## La4Zn2Al (R-3m)
GGA-PBEsol results
average volume per atom: 27.4 Å³/atom